Formula	Space group	Case	Functional	Remark	Result
cubic CaF2	Fm-3m	P at the Ca position	r²SCAN	a lower state may be missing	unpaired electrons (charge -5) 0.0
one Ru atom on free-standing graphene with a single C vacancy under 4% biaxial tensile strain	-	-	HSE06+rVV10 on r²SCAN+rVV10 geometries	not checked against measurements; leaving the opening costs more	barrier to pass through the sheet from where it lands 2.14 eV
CH2N* → CH2* + N* on the Si-terminated NbSi2(10-12) surface	-	-	harmonic transition-state theory on r²SCAN+rVV10//rev-vdW-DF2	the same calculation in rev-vdW-DF2 missed its lab check on barriers; the surface itself rearranges	log10 of the forward rate constant in s⁻¹ (200 °C) 3.5; log10 of the forward rate constant in s⁻¹ (300 °C) 5.2; log10 of the forward rate constant in s⁻¹ (400 °C) 6.3; log10 of the backward rate constant in s⁻¹ (300 °C, per site at unit coverages) -0.6
the Σ3 (11-1)/(-1-15)[1-10] asymmetric tilt grain boundary in rock-salt TiN	-	-	r²SCAN	not checked against measurements; a lower structure may exist	grain boundary energy 2.471 J/m²; excess volume per area 0.65 Å
4H-SiC	-	Si self-interstitial, 4H polytype, charge 0, Cs symmetry, local vibrational mode: the highest of 4 found about its light atoms, mainly a stretch of C-Si	HSE06 at r²SCAN's lattice	further local modes may be missing	harmonic wavenumber 1038 cm-1
antipolar orthorhombic (Pbca) Hf0.5Zr0.5O2 with Er on 12.5% of the cation sites and compensating vacancies on 3.12% of the O sites	-	stress-free, one quasi-random Hf14Zr14Er4O62 cell	r²SCAN+rVV10	-	effective coordination number of Er 6.7; mean bond length of Er 2.275 Å; effective coordination number of Hf 6.6; mean bond length of Hf 2.124 Å; effective coordination number of Zr 6.6; mean bond length of Zr 2.142 Å
wurtzite BeO	P6_3mc	As at the O position, charge -1, no free-carrier scattering, 1e20 defects/cm³	PBEsol (partly with r²SCAN force constants) + T-matrix and Boltzmann transport	the same calculation in r2SCAN missed its lab check on dopants that give free carriers; the defect's scattering is probably a little low; the change in the bonds probably reaches beyond the atoms calculated	mean phonon-defect scattering rate (3 THz) 7.7 ns⁻¹; mean phonon-defect scattering rate (4 THz) 71 ns⁻¹; mean phonon-defect scattering rate (6 THz) 230 ns⁻¹; mean phonon-defect scattering rate (8 THz) 140 ns⁻¹; mean phonon-defect scattering rate (12 THz) 140 ns⁻¹; mean phonon-defect scattering rate (16 THz) 160 ns⁻¹
Cl substituting for Ni at the coincidence interface of NiAl(110) with Ta-terminated WC-type TaN(0001)	-	one solute atom per 1.51 nm², matched at 13:20 surface cells, rotated by 16.1°, TaN strained by 1.5% and -0.6%	PBEsol	the same calculation in r2SCAN missed its lab check; an idealized interface, with no sites tried inside the TaN; the conductor would break within itself first	Rice-Wang change in the work of separation per solute atom (negative if embrittling) (solute on the TaN fracture surface) -4.37 eV
gas-phase reaction TiCl4 + C6H5OH → Ti(OC6H5)Cl3 + HCl	-	second reactant: a molecular model of a phenolic hydroxyl; surface modeled: an oxidised carbon mask, or a resist	transition-state theory with Eckart tunneling on ωB97M-V//ωB97X-D3(BJ)	not checked against measurements	log10 of the reaction probability per collision (100 °C, high-pressure limit) -9.7; log10 of the reaction probability per collision (200 °C, high-pressure limit) -8.9; log10 of the reaction probability per collision (300 °C, high-pressure limit) -8.3; log10 of the reaction probability per collision (400 °C, high-pressure limit) -7.8
cubic W	Im-3m	free-standing (110) slab, 4.04 nm thick,, 18 atomic layers	PBEsol on rescaled r²SCAN geometries	not checked against measurements	excess energy over the bulk crystal (0 K) 0.175 eV/atom; excess energy per nominal surface area (0 K) 3.58 J/m²
amorphous oxide of In and Ga in the atomic ratio 1:1	-	In atom (bonded to 7 O; 3.31 Å from the defect) at interstitial H (charge -1; as H on metal; nearest metals Ga at 1.7 Å, In at 2.0 Å, Ga at 2.7 Å, In at 3.3 Å and In at 3.3 Å)	r²SCAN	not checked against measurements; a learned potential made the glass; usually not the lowest form at this charge; without the cell's charged background, about 0.2 eV higher per unit of positive charge; with the core hole its sign may differ	initial-state In 1s binding-energy shift (relative to its element's mean in the defect-free film) 0.01 eV; initial-state In 1s binding-energy shift (relative to the same atom without the defect) -0.21 eV
RuAl	Pm-3m	Ti migration by the vacancy mechanism, on Al's site, paired with a vacancy of Al	optB86b-vdW on r²SCAN geometries	the same calculation in r2SCAN missed its lab check; the vacancy wasn't relaxed in its final electronic state	activation energy of diffusion at a fixed vacancy concentration 3.27 eV